According to GGA-PBEsol, Mg3ZnO4 (P4/mmm) (pressure: 20 GPa) has a lowest optical phonon frequency at Γ (imaginary shown as negative) of 152.8 cm-1 and an average ε∞ of 3.502.